Computed values

crystal; system; method; B–C distance (bond formed in the reaction) [angstrom]; Mayer bond order of the B–C bond formed in the reaction
reactant complex of the gas-phase ligand exchange PtH2(CH3)Cp + BH3 → PtH3Cp + BH2CH3; S = 0; ωB97X-D3(BJ); 3.17; 0.00